ordered Cs0.5Rb0.5CuF3 (No. 97), at a pressure of 2 GPa by r2SCAN -> volumetric mass density 5.249 g/cm³, (V − V_0)/V_0 -5.054 %